First-principles data

With GGA-PBE, we obtain for the (110) surface of Cu (Fm-3m) (6.3 Å film) (remark: doubtful) a density of states within about 0.2 eV of the Fermi level of 0.350 states/eV per atom.

Calculations on a (110) thin film of RuRhAl2 (≈10 Å thick, Al → Ge substitution at the outermost Al sites) with vdW-DF-cx yield a density of states within about 0.2 eV of the Fermi level of 0.458 states/eV per atom.

With GGA-PBEsol, we obtain for a (111) thin film of chromium metal (Cr) (≈11 Å thick, Cr → Mn substitution at the outermost Cr sites) a density of states within about 0.2 eV of the Fermi level of 0.827 states/eV per atom.

With GGA-PBE, we obtain for the (001) face of MoPt2-type VPt2 (12.6 Å thick film) a density of states within about 0.2 eV of the Fermi level of 1.181 states/eV per atom.